[ωB97M-V/SMD//B3LYP-D4] Ga–N bond cleavage in Ga(OH)2(H2O)-NHGa(OH)2(H2O) (GaN cluster model) by two HF molecules in aqueous solution, 1 M pre-complexed etchant, +3 explicit H2O, new metal-ligand bond forms first (remark: this method missed its lab check; includes the metal's uptake of water; the metal may hold too few waters; forms with a further bridge, which can be much lower, were left out): electronic energy of INT1 (scissile bond intact, new group other than water bound to the metal) relative to the isolated reactants = -132.0 kJ/mol